Computed values

crystal & case & method & remark & result \\
\hline
GaF$_3$(01$\bar{1}$2) plus one GaF$_3$ unit & added Ga atom (originally bonded to 6 F) carrying 2 Br (the surface has 2 F fewer), surface area of 2.01 nm² per cell & r2SCAN+rVV10 & a state may be metastable & Bader charge on Ga 1.81 e; net Bader charge of all ligands -0.84 e; displacement of the Ga atom toward the vacuum 0.28 angstrom; minimum Ga-surface bond length 1.90 angstrom; N$_b$(Ga–surface), remaining 3 \\
the gas-phase abstraction Ru(MeCp)2 + Cl → Ru(cyclo[C(CH2)CHCHCHCH])(MeCp) + HCl & - & collision theory for hard spheres 5 Å across & not checked against measurements; no saddle was found, and the real rate may be far lower & upper limit to log₁₀ k at 100 °C (high-pressure limit, k in cm³ molecule⁻¹ s⁻¹) -9.4; upper limit to log₁₀ k at 200 °C (high-pressure limit, k in cm³ molecule⁻¹ s⁻¹) -9.4; upper limit to log₁₀ k at 300 °C (high-pressure limit, k in cm³ molecule⁻¹ s⁻¹) -9.3; upper limit to log₁₀ k at 400 °C (high-pressure limit, k in cm³ molecule⁻¹ s⁻¹) -9.3 \\
hydroxylated β-Ga$_2$O$_3$(010) (5.8 terminal OH/nm², 5.8 bridging OH/nm²) & C atom (in C8H24N4Ta; bonded to 3 H and N; one of 8 alike) of the adsorbed product of the step O-H* + Ta(NMe2)5 → O-Ta(NMe2)4* + HNMe2, 0.73 nm⁻² coverage & r2SCAN ΔSCF on r2SCAN+rVV10 geometries & not checked against measurements; the product may have lower forms & ΔE$_B$(C 1s) relative to C bonded to 3 H and N in the free Ta(NMe2)5 molecule -0.48 eV; initial-state part of the C 1s shift (relative to C bonded to 3 H and N in gaseous Ta(NMe2)5) 0.22 eV; final-state (screening) part of the C 1s shift (relative to C bonded to 3 H and N in gaseous Ta(NMe2)5) -0.70 eV \\
clean Co(0001) surface & surface Co atom (bonded to 9 Co, and to C of the adsorbate; 0.1 Å above the adsorbate-free surface's top heavy atom) beside intact adsorbed W(CO)6, 1.19 nm⁻² coverage & RPBE ΔSCF on r2SCAN+rVV10 geometries & its lab check passed, but had no case like this; its calibration, in a metal, may not carry over; at best metastable, as a reacted form is lower; about the mean of a spin-split line & Co 2p3/2 core-level binding energy (CLBE, Fermi-level reference, aligned to one measured peak) 778.39 eV \\
bare Ru(0001) & band of the bend of CH bonded to two C and Ru (mixed with the antisymmetric deformation of CH3 bonded to C; C-C stretch of C bonded to two C and O; the highest in wavenumber of 4 such; one mode per cell) at the reacting site after the step Cu(acac)2 → Cu(acac)* + acac*, 1.0 nm² cell & r2SCAN+rVV10 & not checked against measurements; the product may have lower forms & absolute IR intensity A per cell (E-field perpendicular to the surface) 10 km/mol \\
m-ZrO$_2$ & Mg–C complex (Mg$_\text{Zr}$–C$_\text{O}$), defect charge -2, O site with CN = 3, host d(O–Zr) = 2.05–2.16 Å & r2SCAN & - & atoms-in-molecules (AIM) charge of one oxygen atom 2.9 Å from the defect's center -1.29 e; atoms-in-molecules (AIM) charge of one oxygen atom 3.0 Å from the defect's center -1.20 e; mean QTAIM charge q(O) of 2 atoms 3.3 Å from the centre of the defect -1.34 e; atoms-in-molecules (AIM) charge of one oxygen atom 3.5 Å from the defect's center -1.35 e; atoms-in-molecules (AIM) charge of one zirconium atom 3.7 Å from the defect's center 2.54 e; mean QTAIM charge q(O) of 2 atoms 3.8 Å from the centre of the defect -1.38 e \\
amorphous ternary oxide containing gallium and zinc in a mole ratio of 5 to 1 & O atom (bonded to 3 Ga; 2.79 Å from the defect) at an O vacancy (charge 0; the missing O was bonded to 2 Ga and 1 Zn; nearest metals Ga at 1.6 Å, Ga at 1.6 Å, Zn at 2.3 Å, Ga at 2.9 Å and Ga at 3.2 Å) & r2SCAN & such values missed their lab check; a learned potential made the glass & electric quadrupole coupling constant C_Q of the O-17 nucleus 5.52 MHz; quadrupole asymmetry parameter η 0.29 \\
amorphous ternary oxide containing indium and gallium in a mole ratio of 1 to 2 & Ga atom (bonded to 4 O; 3.93 Å from the defect) at an O vacancy holding one H (charge -1; as H on metal; the missing O was bonded to 1 In and 2 Ga; nearest metals Ga at 1.5 Å, In at 1.6 Å, Ga at 2.3 Å, Ga at 3.3 Å and In at 3.4 Å) & r2SCAN & not checked against measurements; a learned potential made the glass; metals trap two of the electrons, and in HSE06 such forms are almost never as stable as charge +1; without the cell's charged background, about 0.2 eV higher per unit of positive charge; with the core hole its sign may differ & initial-state contribution to the Ga 1s binding energy shift from the average over Ga atoms in the defect-free film 0.42 eV; initial-state Ga 1s core-level binding energy shift relative to the same atom in the defect-free structure 0.04 eV \\
amorphous In-Zn oxide (In:Zn = 2:1) & In atom (bonded to 5 O; to 6 O without the defect; 2.86 Å from the defect) at interstitial H (charge +1; as a hydroxyl; nearest metals Zn at 2.4 Å, In at 2.8 Å, In at 2.8 Å, In at 2.9 Å and In at 3.2 Å) & HSE06 on r2SCAN geometries & such values missed their lab check, which had only other elements; a learned potential made the glass & ¹¹⁵In quadrupolar coupling constant C_Q -284 MHz \\
Mo (bcc) sigma-5 (210)[001] symmetric tilt boundary containing Br & areal solute density 1/0.89 nm⁻² & PBEsol & only its sign in r2SCAN was checked against measurements & solute-induced change in the work of separation per solute atom in the Rice-Wang model, solute staying where cleavage leaves it (negative = embrittling) -3.88 eV \\
the reaction Ir(cod)(Cp)* → Ir(cyclo[CCHCHCHCH])(cod)* + H* on Ir(111) precovered with 1.2 (Cp) per nm² & 1.61 nm² cell, cod: 1,5-cyclooctadiene & RPBE//rev-vdW-DF2 & any barrier to entering the layer is left out & TS energy vs. gas-phase reactant 1.12 eV \\
gas-phase protolysis Cu(P(CH3)3)Cp + HI → Cu(P(CH3)3)I + CpH & - & PBE0-D3(BJ)//ωB97X-D3(BJ) & the same calculation in ωB97M-V missed its lab check on transition metals' reaction enthalpies & enthalpy of reaction at 298 K -82.0 kJ/mol \\
a-InGaZnO (In:Ga:Zn = 5:1:6) & O atom (bonded to 1 In and 3 Zn; 3.00 Å from the defect) at an O vacancy holding one H (charge +1; as H on metal; the missing O was bonded to 4 Zn; nearest metals Zn at 1.9 Å, Zn at 1.9 Å, Zn at 1.9 Å, Zn at 2.2 Å and Ga at 3.4 Å) & HSE06 on r2SCAN geometries & such values missed their lab check; a learned potential made the glass & electric quadrupole coupling constant C_Q of the O-17 nucleus 1.71 MHz \\
thermal ALD of RuSi on Ru/Si-terminated CsCl-type RuSi(110) from Ru(Me-amd)2(CO)2, then Si3H8 & doses: 10 Pa for 2 s then 100 Pa for 10 s, with 5 s purges, Me-amd: N,N'-dimethylacetamidinate & a mean-field microkinetic model on rev-vdW-DF2 (worse than guessing on published processes) & this model missed its lab check; growth from the precursor alone may be false; the model has no sink for the precursor's carbon, so any that stays limits growth; saturation is unsure, as dense layers rebuild the surface; unlimited, CVD-like growth from an endless supply of gas, off the film's composition, with solid Si3N4 favoured & net GPC (Ru, 400 °C) 0.45 atoms/nm²; net GPC (Si, 400 °C) 0.68 atoms/nm² \\
polar Pca2_1 HfO$_2$(111) slab between the (0001) faces of two ruthenium electrodes shorted together & 6 cation planes thick, hcp Ru strained to fit the film, abrupt single-domain model, polarization counted from cubic fluorite, with 1/2 O removed and 1/2 N added for each outermost cation at its top interface, polarized toward the top interface, at the interface that the polarization points toward & r2SCAN+rVV10 & not checked against measurements & N(film)–Ru(electrode) contacts per unit interface area 13.4 per nm²; length of the shortest contact between nitrogen in the film and ruthenium in the electrode 2.05 angstrom; average length of interfacial contacts between N atoms of the film and Ru atoms of the electrode 2.08 angstrom; O(film)–Ru(electrode) contacts per unit interface area 2.2 per nm²; length of the shortest contact between oxygen in the film and ruthenium in the electrode 2.15 angstrom; average length of interfacial contacts between O atoms of the film and Ru atoms of the electrode 2.15 angstrom \\
the aqueous cleavage of the Si-Si bond of Si(OH)3-SiH2F (a cluster model of silicon) by HF & 3 further explicit waters, etchant at 1 mol/L, associative path & LC-ωPBE-D3(BJ)/SMD//B3LYP-D4 & this method missed its lab check & G(reactant complex) − G(separated reactants) at 25 °C 20.4 kJ/mol; free energy of activation from the separated reactants to the first transition state at 25 °C (Si–F bond formation with 2 hydrogen transfers) 42.7 kJ/mol; Gibbs free energy of the first intermediate (adduct) relative to the separated reactants at 25 °C 32.6 kJ/mol; Gibbs free energy ΔG at 25 °C of the second transition state, in which the Si–Si bond breaks, referenced to infinitely separated reactants 96.1 kJ/mol; Gibbs free energy change at 25 °C from the separated reactants to the second intermediate, with the bond broken and a new group bonded to the central atom 69.6 kJ/mol; free energy at 25 °C of the third activated complex (3 hydrogen transfers) with the separated reactants taken as zero 67.3 kJ/mol \\
Si on Hf's site near the interface of Hf0.5Zr0.5O2/SiO2 on Si(001) & 0.8 Å into the amorphous SiO2 from interface 2, the first interface of SiO2 with Hf0.5Zr0.5O2, at a site bonded to 5 O & r2SCAN & one site in one model; shallow levels aren't counted; includes a wider rearrangement of the stack & Fermi-level-independent charge state within the band gap of Si 0.00 e \\
the aqueous oxidation of the Si-Si bond of Si(OH)3-SiH2F (a cluster model of silicon) by H2O2 & 3 further explicit waters, etchant at 1 mol/L, multistep oxidation & PBE0-D3(BJ)/SMD//B3LYP-D4 & this method missed its lab check & G(reactant complex) − G(separated reactants) at 25 °C 11.6 kJ/mol; Gibbs free energy of the intermediate (bond intact) relative to the separated reactants at 25 °C 35.8 kJ/mol; Gibbs energy of the second transition state relative to the separated reactants (2 Si-O bonds form, Si-Si breaks, O-O breaks and H transfer, 25 °C) 57.2 kJ/mol; G$_{rel}$ of the product complex (25 °C, reference: infinitely separated reactants) -549.1 kJ/mol \\
gaseous LaCp3 & name: tris(cyclopentadienyl)lanthanum & binary-encounter-Bethe (BEB) theory on G0W0 levels//ωB97X-D3(BJ) & not checked against measurements & rate coefficient for ionization by electron impact (Maxwell–Boltzmann distribution, k_BT_e = 2 eV) 2.4e-15 m³/s; rate coefficient for ionization by electron impact (Maxwell–Boltzmann distribution, k_BT_e = 3 eV) 1.5e-14 m³/s; rate coefficient for ionization by electron impact (Maxwell–Boltzmann distribution, k_BT_e = 5 eV) 7.5e-14 m³/s; rate coefficient for ionization by electron impact (Maxwell–Boltzmann distribution, k_BT_e = 10 eV) 3.4e-13 m³/s \\
GeS$_2$ glass & reaction Ge-S + H2 → Ge-H + H-S of one molecule with one Ge-S bond, for the bond that gave the lowest TS in the search & rev-vdW-DF2 on r2SCAN+rVV10 geometries & barely checked against measurements; a learned potential made the glass; probably about 0.2 eV too low, to judge by coupled cluster on molecules; a higher saddle may lie on the way & transition-state energy above the molecule's lowest state beside the bond 0.66 eV \\
MgO & vacancy–F complex (V$_\text{Mg}$–F$_\text{O}$), charge +1, spin 1, about Cs symmetry, nucleus: F with 5 Mg at 2.08 to 2.20 Å, part of the defect, 4.32 Å from the atom with the most spin & PBEsol on HSE06 geometries & HSE06, which gave the structure, may spread the hole too far; in a test radical the isotropic part was over 25% off the all-electron value & isotropic part of the fluorine-19 hyperfine coupling -2.43 MHz; ¹⁹F axial hyperfine parameter (A∥ − a$_{iso}$)/2 1.06 MHz \\
gas-phase formation of W(CH$_3$S)F$_5$ and HF from WF$_6$ and CH$_3$SH by protonolysis & - & PBE0-D3(BJ)//ωB97X-D3(BJ) & the same calculation in ωB97M-V missed its lab check on transition metals' reaction enthalpies & enthalpy of reaction at 298 K 55.2 kJ/mol \\
gas-phase addition reaction of OsO$_4$ with H$_2$S giving OsO$_3$(OH)(SH) & - & ωB97X-D3(BJ) & - & Hirshfeld charge at the Os center of the product 0.83 e \\
supported Pt_4 cluster on NH$_2$- and NH-covered β-Si$_3$N$_4$(10$\bar{1}$0) (4.5 and 4.5 per nm², respectively) & most stable cluster geometry obtained, surface reaction not included & r2SCAN+rVV10 & this method missed its lab check; an atom lies within the surface; may include a change of the surface itself; rests on an intact structure that is metastable against reacting with the surface; the flat form isn't level & E_(N−1) + E$_1$ − E$_N$ (adsorbed clusters and isolated adatom) 1.94 eV \\